First-principles data

BaSrZr2O6 (space group Cmmm) by rigid-ion Morse (force field) → volume 15 Å³ per atom